{"formula": "Ba2TmPaS6", "sg": "P21/c", "xc": "r²SCAN+rVV10 shifted to the HSE06 gap", "remark": "4f levels left out", "direct optical absorption onset E_onset at 1 μm⁻¹ [eV]": 3.28, "computed energy difference ΔE (absorption onset minus band gap) [eV]": 0.16, "direct optical absorption onset E_onset at 10 μm⁻¹ [eV]": 3.40, "direct-transition absorption coefficient α(589 nm) [per μm]": 0.00, "η_max of an ideal 0.5 μm thick solar cell (direct transitions only) [%]": 2.4}
{"formula": "Mg2VO3", "sg": "Immm", "xc": "r²SCAN+U shifted to the HSE06 gap", "direct optical absorption onset E_onset at 1 μm⁻¹ [eV]": 4.52, "computed energy difference ΔE (absorption onset minus band gap) [eV]": 1.26, "direct optical absorption onset E_onset at 10 μm⁻¹ [eV]": 4.94, "direct-transition absorption coefficient α(589 nm) [per μm]": 0.00, "η_max of an ideal 0.5 μm thick solar cell (direct transitions only) [%]": 0.1}